DFT results

Crystal & Symmetry & Method & Effective electron mass at 18° to the c direction [m0] & m$_{e}$*[010] [m0] & m$_{e}$* (18° from a*) [m0] \\
\hline
Li3Fe3CrO8 & C2/m & r2SCAN+U & 3.5 & 4.8 & 6.3 \\